HSE predicts that the scandium-copper pair (Sc(Hf)–Cu(i)) in m-HfO2 (net spin moment: 0 μB for charge +2, 1 μB for charge +1) has an offset ΔQ of the potential energy curve minima for charge states +2 and +1 of 1.94 amu^½ Å and a max. atomic displacement, +2/+1 of 0.11 Å.

r²SCAN gives iron on the silicon site in β-SiC (net spin moment: 4 μB for charge 0, 5 μB for charge -1) an offset ΔQ of the potential energy curve minima for charge states 0 and -1 of 0.72 amu^½ Å and a max. atomic displacement, 0/-1 of 0.05 Å.

DD-r2SCAN predicts that the silver interstitial in α-Al2O3 (net spin moment: 0 μB for charge +1, 1 μB for charge 0) (remark: the same atoms are lower as another defect; one charge is never the lowest (negative U)) has an offset ΔQ of the potential energy curve minima for charge states +1 and 0 of 4.28 amu^½ Å and a max. atomic displacement, +1/0 of 0.32 Å.